crystal  symmetry  case  functional  remark  result
HfZrO4  Pc  Y on Zr's site next to a vacancy of O, polar orthorhombic phase, Hf and Zr in alternate (001) planes, charge 0, spin 1/2, on the O site with 1 Hf and 2 Zr at a mean 2.11 Å, about C1 symmetry, nucleus: Zr with 6 O at 2.01 to 2.25 Å, 3.59 Å from the atom with the most spin  DD-PBE0 on HSE06 geometries  the isotropic part lacks core polarization  ⁹¹Zr anisotropic hyperfine coupling constant b (A∥ = a + 2b) -10.5 MHz
RuTi  Pm-3m  Ge migration by the vacancy mechanism, on Ti's site, paired with a vacancy of Ti  PBEsol on r²SCAN geometries  the same calculation in r2SCAN missed its lab check; an upper bound  diffusion activation energy at constant vacancy concentration 2.74 eV